Calculated properties

LaRhAl6 (No. 123) by r²SCAN → Fermi-level density of states 0.28 per eV per atom
Mg13In16 (I-43m) by r²SCAN → Fermi-level density of states 0.35 per eV per atom
Ca3La3Ni4 (No. 38) by r²SCAN → Fermi-level density of states 0.74 per eV per atom
CaCrC (P4/nmm) by r2SCAN+rVV10 → Fermi-level density of states 0.44 per eV per atom
In2Hf3S6 (No. 12) by r²SCAN → Fermi-level density of states 0.33 per eV per atom
Zr3PtC (No. 74) by r²SCAN → Fermi-level density of states 0.35 per eV per atom
sigma-Ta2Al (P42/mnm) by r²SCAN → Fermi-level density of states 0.52 per eV per atom
Hf6CoIr5 (No. 10) by r²SCAN → Fermi-level density of states 0.53 per eV per atom
TaNb5Ru6 (Cmmm) by r²SCAN → Fermi-level density of states 0.88 per eV per atom
TiFeRhPt (No. 119) by r²SCAN → Fermi-level density of states 0.66 per eV per atom
Fe5Rh3 (No. 65) by r²SCAN → Fermi-level density of states 0.28 per eV per atom
MgAuZn (No. 194) by r²SCAN → Fermi-level density of states 0.26 per eV per atom
UCoGa5 (No. 123) by r²SCAN → Fermi-level density of states 0.46 per eV per atom
Mg2Ni5AlB2 (No. 127) by r²SCAN → Fermi-level density of states 0.52 per eV per atom
InGa2Sn (Pmmn) by r²SCAN → Fermi-level density of states 0.44 per eV per atom
KPuN2 (No. 166) by r²SCAN → Fermi-level density of states 0.36 per eV per atom